Simulation summary

r2SCAN gives monoclinic Al₃Ag₂Y₂ (space group C2/m) a field gradient Vzz (Y) of 2.50 ×10²¹ V/m², a field gradient's asymmetry (Y) of 0.88, a field gradient Vzz (Ag) of 5.16 ×10²¹ V/m² and a field gradient's asymmetry (Ag) of 0.60.

r²SCAN+rVV10 gives Tl3Pb2NpTe6 (space group C2/m) an energy of formation of -0.56 eV per atom.

r2SCAN predicts that rhombohedral VPaCd₂O₆ (space group R3) has a magnetisation of 0.18 T.

r²SCAN+rVV10 shifted to the HSE06 gap predicts that Rb5CuP2 (space group P63/mmc) has a refractive index at 589 nm (across c) of 2.84 and a refractive index at 589 nm (along c) of 3.98.

r2SCAN gives Ca2P2Se6 (space group P21/c) an elastic constant (C46) of 0.9 GPa.

r²SCAN+rVV10 shifted to the HSE06 gap gives tetragonal GaLa₅Se₈ (space group I4̄) a refractive index at long wavelengths of 2.93, an electronic permittivity of 8.59, a refractive index at 589 nm of 3.33, a birefringence at long wavelengths of 0.039, a birefringence at 589 nm of 0.098 and an onset of direct absorption at 1 per μm of 2.35 eV.

r²SCAN shifted to the HSE06 gap gives gamma-MnS (space group P63mc) an onset of direct absorption at 1 per μm of 4.10 eV, a calculated onset above band gap of 0.17 eV, an onset of direct absorption at 10 per μm of 4.21 eV, a direct absorption at 589 nm of 0.00 per μm and an efficiency of an ideal solar cell 0.5 μm thick by direct absorption of 0.0 %.

r2SCAN gives monoclinic AuPtSr₂ (space group P2₁/m) a states at Fermi level with spin-orbit coupling of 0.40 per eV per atom.